Simulation summary

- t-ZrO2 (112) slab in vacuum (P42/nmc, 8 cation layers), indexed on a 3.6 × 3.6 × 5.2 Å cell, with 1 HCl taken up on each face per 37 Å² cell: r²SCAN+rVV10 (remark: not checked against measurements; it may have no barrier to the lower form; sensitive to the arrangement of H; only metastable; the k-mesh can miss a band edge) ionisation energy (face with the higher vacuum level) 8.34 eV, ionisation energy (face with the lower vacuum level) 8.10 eV, electron affinity (face with the higher vacuum level) 4.02 eV, electron affinity (face with the lower vacuum level) 3.78 eV, calculated band gap (counting any surface states) 4.32 eV
- free-standing (011) slab of polar orthorhombic (Pca21) HfO2 with 8 cation layers, polar axis c, with 4 H2O taken up on each face and 1 × (H⁺ taken off on the positive face and H⁺ added on the negative face) per 37 Å² cell: one-shot HSE06 on r²SCAN+rVV10 orbitals and geometries (remark: this method missed its lab check; some molecules are loosely bound and turn easily; sensitive to the arrangement of H; the k-mesh can miss a band edge) ionisation energy (from the bulk band edge, polarization's positive face) 7.87 eV, ionisation energy (from the bulk band edge, polarization's negative face) 6.29 eV
- t-Hf0.5Zr0.5O2 (001) slab in vacuum (P42/nmc, 12 cation layers), indexed on a 3.6 × 3.6 × 5.2 Å cell, Hf and Zr in alternate planes, bare: one-shot HSE06 on r²SCAN+rVV10 orbitals and geometries (remark: not checked against measurements; the k-mesh can miss a band edge) ionisation energy (mean of both faces) 8.39 eV, electron affinity (mean of both faces) 3.09 eV, calculated band gap (counting any surface states) 5.30 eV